Simulation summary

[DFT (PBEsol)] SnGe (Pmma), neutral Sn vacancy, 32-atom cell: electronic density of states near the Fermi level (within about 0.4 eV) = 0.237 states/eV per atom
[DFT (PBEsol)] tetragonal CeCoFeGe2 (I-4m2, tetragonal), (100) slab, slab thickness = 8.0 Å (remark: doubtful): E_surf = 1.85 J m-2
[DFT (PBE)] CSi5 (C2/m): mean atomic volume = 17.2 Å³ per atom
[r2SCAN+D3(BJ)-ATM] trigonal Al2InP3 (P3m1, trigonal), neutral P(In) center, -2.4% biaxial strain in the (0001) plane (cubic {111}), 24-atom supercell, referenced to the pure elements: formation energy E_f = 1.83 eV
[DFT (PBEsol)] orthorhombic GeO8TiZr2 (Pmmm, orthorhombic) (remark: doubtful: it includes the strain energy of another functional's geometry): formation energy from the elements = -2.89 eV atom⁻¹
[PBE0@PBE] orthorhombic CdO6Zn5 (Pmm2, orthorhombic), neutral V(O) center (site 1 of 4), 24 atoms/cell: theoretical largest spacing between adjacent energy levels near the Fermi level = 2.230 eV, theoretical energy of the lowest unoccupied state relative to the highest occupied state = 2.230 eV
[DFT (r2SCAN)] tetragonal AlGeNa (P4/nmm, tetragonal): electronic density of states near the Fermi level (within about 0.4 eV) = 0.108 states/eV per atom
[r2SCAN+rVV10] cubic Ag3Co (Pm-3m, cubic) (remark: doubtful: it includes the strain energy of another functional's geometry): enthalpy of mixing ΔH_mix with respect to pure Fm-3m silver and Fm-3m cobalt = 277.0 meV atom⁻¹
[HSE06@PBE] rhombohedral BiGeSbTe4 (R3m, rhombohedral), neutral Bi(Sb) center, 28 atoms/cell: theoretical largest spacing between adjacent energy levels near the Fermi level = 0.621 eV, theoretical energy of the lowest unoccupied state relative to the highest occupied state = 0.621 eV [measured: undoped BiGeSbTe4 (trigonal, R-3m): band gap = 0.2 eV]
[DFT (PBEsol)] zinc blende GaP, (110) slab, slab thickness = 5.8 Å: E_surf = 0.94 J m-2 [measured: surface energy = 1.9 J/m² (zinc-blende, (110) face)]
[PBE+D3(BJ)] MgSn3O4 (P21/m), neutral Sn vacancy (site 3 of 3), 32-atom cell: average outward displacement of the defect's nearest neighbors = 0.240 Å, maximum displacement of a host atom from its unrelaxed position = 0.314 Å
[DFT (PBEsol)] triclinic AgLiNa6S4 (P-1, triclinic), neutral V(Na) center (4-fold site), 24 atoms/cell: theoretical largest spacing between adjacent energy levels near the Fermi level = 2.344 eV, theoretical energy of the lowest unoccupied state relative to the highest occupied state = 0.000 eV
[r2SCAN+rVV10] NaYAsBr (R3m), (11-20) surface, 4.1 Å film: conduction band minimum below the vacuum level = 2.57 eV
[RPBE] monoclinic ordered Ga0.4Al0.6Sb (C2, monoclinic) (remark: doubtful: it includes the strain energy of another functional's geometry): formation energy from the elements = -0.17 eV atom⁻¹
[WC] tetragonal C2HfTa (P4/mmm, tetragonal), neutral Hf(Ta) center, 32 atoms/cell: electronic density of states near the Fermi level (within about 0.4 eV) = 0.232 states/eV per atom
[DFT (LDA)] Ta2NbC3 (Immm), neutral Ta vacancy, 30-atom cell, from the pure elements (remark: doubtful: it includes the strain energy of another functional's geometry): formation energy E_f = 4.91 eV
[PET-OMat-S (machine-learned potential)] trigonal NiPdSi (P31m, trigonal), Ga(Si) center (next to 3 Ni and 6 Pd), substituted fraction x = 1/9: substitution energy = 0.30 eV
[PBE+D3(BJ)] orthorhombic Al2As2GaInSb2 (Fmm2, orthorhombic) (remark: doubtful: the gap is so narrow that the bands may be inverted): orientationally averaged effective hole mass (harmonic average) = 0.084 m₀
[DFT (r2SCAN)] orthorhombic ordered W0.5Mo0.5 (Cmmm, orthorhombic), (010) slab, slab thickness = 13.5 Å: electronic density of states near the Fermi level (within about 0.2 eV) = 0.632 states/eV per atom
[HSE06@PBE] monoclinic ordered Ge0.5Si0.5O2 (P2_1, monoclinic), (001) slab, slab thickness = 7.1 Å: ionization energy = 9.53 eV
[DFT (r2SCAN)] polar orthorhombic HfO2 (Pca2_1, orthorhombic), P(O) center (3-fold site), substituted fraction x = 1/16: theoretical largest spacing between adjacent energy levels near the Fermi level = 1.777 eV, theoretical energy of the lowest unoccupied state relative to the highest occupied state = 1.172 eV [measured: undoped HfO2 (amorphous): band gap = 5.7 eV (electron energy loss spectroscopy)]
[PBE+D3(BJ)] orthorhombic Br3CsPb (Pnma, orthorhombic), (010) slab, slab thickness = 4.5 Å (remark: doubtful: it includes the strain energy of another functional's geometry): E_surf = 0.25 J m-2
[MACE-MPA-0 (machine-learned potential)] orthorhombic Co4GeHfSi3Zr (Amm2, orthorhombic): mean atomic volume = 13.8 Å³ per atom
[DFT (PBEsol)] ThCr2Si2-type Co2P2Sr (I4/mmm, tetragonal), (101) slab, slab thickness = 3.5 Å: work function Φ = 4.61 eV
[rSCAN] c-Si: speed of sound (longitudinal, polycrystalline) = 9.050 km/s, transverse sound velocity vt of the polycrystalline aggregate = 5.479 km/s, Debye characteristic temperature from elastic data = 663.4 K [measured: longitudinal speed of sound = 8600 m/s, transverse speed of sound = 5.5 km/s, Debye temperature = 658 K (diamond)]
[HSE06@PBE] Na4SnS4 (P-421c), (001) surface, 14.0 Å film: conduction band minimum below the vacuum level = 3.64 eV
[DFT (PBEsol)] orthorhombic BaO3Ti (Amm2, orthorhombic), K(Ba) center, substituted fraction x = 1/6: a-axis length = 3.952 Å, b-axis length = 5.669 Å, c lattice constant = 5.690 Å, doped-site bond distance d_avg, averaged over the 12 nearest neighbours = 2.843 Å, relative change in mean atomic volume = -0.782 %
[DFT (r2SCAN)] kotulskite (PdTe) (P63/mmc), neutral Pd interstitial, 32-atom cell: electronic density of states near the Fermi level (within about 0.4 eV) = 0.483 states/eV per atom
[LAK] IrSbS (Pmn21): orientationally averaged effective hole mass (harmonic average) = 0.475 m₀
[DFT (PBE)] rock salt NZr, (110) slab, slab thickness = 4.9 Å: average nearest-neighbor distance ⟨dNN⟩ = 2.227 Å, vertical distance between the film's topmost and bottommost nuclei = 3.100 Å, min. internuclear distance = 2.209 Å
[B3LYP] NaO (P31m), N substituting for O (site 1 of 2), 1 in 18: theoretical largest spacing between adjacent energy levels near the Fermi level = 1.838 eV, theoretical energy of the lowest unoccupied state relative to the highest occupied state = 0.000 eV, total spin magnetic moment of the cell = 1 μ_B, maximum local spin moment = 0.510 μ_B
[DFT (LDA)] orthorhombic CGe2Si (Pmn2_1, orthorhombic), (100) slab, slab thickness = 6.2 Å: work function Φ = 4.47 eV